Q: What does r2SCAN give for WZnAl2 (space group I4/mmm)?
A: The total magnetic moment per atom is 0.00 μB per atom.

Task: estimate the r2SCAN result for the (01-15) surface of CaInGe2Te4 (space group R-3m).
Answer: vacuum work function 4.40 eV